## ordered AlAs0.25Sb0.75 (I-42m, #121), +2.4% biaxial strain parallel to (001)
PBE+D3(BJ) results
effective mass of electrons: 0.16 m0